B2 AlPd by PET-OMat-S (machine-learned potential) -> average volume per atom 14.6 Å³ per atom
Sn2Nb (Fddd, #70), ε_[001] = -2.4%, uniaxial by LDA -> electronic density of states near the Fermi level (within about 0.4 eV) 0.517 states/eV per atom
MgSnO2, ultrathin sheet, -1% in-plane biaxial strain by PBEsol -> theoretical direct band gap 2.385 eV
ZnSnMg2O4 (I4mm, #107), at 6 GPa by HSE06 -> theoretical bandgap 2.99 eV
SnGeSi2O8 (C2/m, #12) by rigid-ion Morse (force field) -> GH 134.2 GPa, Young's modulus (Voigt–Reuss–Hill average) 347.2 GPa, Poisson's ratio (Voigt–Reuss–Hill average) 0.293, longitudinal sound velocity vl (polycrystalline) 9.128 km/s, vt (polycrystal) 4.940 km/s, Debye temperature from elastic wave velocities 776.5 K
CdB2HfO6 (R-3), at 4.5 GPa by PBEsol -> lattice parameter a 4.878 Å, length of lattice vector c 15.29 Å, volumetric mass density 6.460 g cm⁻³, mean NN distance 1.537 Å, smallest first-neighbour distance of oxygen 1.376 Å, longest center-to-vertex distance in the O coordination polyhedron 1.376 Å
AgAuSc2O4 (P-6m2) by HSE06 -> theoretical direct band gap 2.975 eV
Ge3Zn5O8 (Pm) by HSE06@PBE -> theoretical direct band gap 3.004 eV
Cd4SeTe3 (P3m1) by SevenNet-l3i5 (machine-learned potential) -> ΔEf -0.50 eV atom⁻¹
ReVNb2 (P2/m, #10), ε_[010] = +1%, uniaxial by PBEsol (remark: without LO-TO splitting) -> top zone-centre optical mode 284 cm-1
Ga5AsSb4 (I-4) by PBE (remark: doubtful: the gap is so narrow that the bands may be crossed or inverted) -> theoretical bandgap 0.10 eV; vs expt.: GaAs0.2Sb0.8 (alloy, F-43m): band gap = 0.68 eV (polycrystal, 300 K, optical)
Zr2CTe (P63/mmc, #194) by SevenNet-0 (machine-learned potential) -> lowest optical phonon frequency at Γ (imaginary shown as negative) 65.56 cm-1
ordered WS0.5Se1.5, ultrathin sheet, +1.6% in-plane uniaxial strain perpendicular to the shortest lattice vector by PBEsol (remark: doubtful) -> electron affinity 3.82 eV
CaGe2O5 (P-1), +1.5% uniaxial strain along [010] by r2SCAN -> theoretical direct band gap 3.007 eV
Al6Ni2Co (P-3m1, #164) by LDA (remark: doubtful: it includes the strain energy of another functional's geometry) -> ΔEf -0.39 eV atom⁻¹
strontium hydride chloride (SrHCl) (P63/mmc, #194) by RPBE (remark: doubtful) -> direction-averaged hole mass mh (harmonic mean) 0.999 m0